monoclinic ordered Mg0.75Hg0.25S0.75Se0.25 (Pm) was studied in HSE06@PBE, where its calculated width of the largest electronic gap close to E_F equals 2.278 eV and its calculated ε(lowest unoccupied) − ε(highest occupied) equals 2.278 eV.
Within MACE-MPA-0 (machine-learned potential), a neutral Zr-on-Hf antisite in HfZrC2 (R-3m) (under +1% of biaxial strain in the (0001) plane ({111} on the underlying cubic axes), 32-atom cell, from the pure elements) is found to have an E_form of 0.28 eV.
the orthorhombic ordered Mg0.5Zn0.5F2 (100) surface (Cmmm) (13.4 Å film) was studied in PBE, where its electron affinity equals 4.70 eV.
Within PBE+D3(BJ), rhombohedral ordered InTe0.5Se0.5 (R3m) is found to have an a of 4.185 Å, a c of 25.38 Å, a crystal density of 5.645 g/cc, a mean nearest-neighbour (NN) spacing of 2.754 Å and a mean interlayer distance of 8.461 Å.